Simulation summary

We ran DFT (PBEsol) on InAu6La2 (space group Fm-3m) and found that its atomic volume is 22.8 A^3/atom.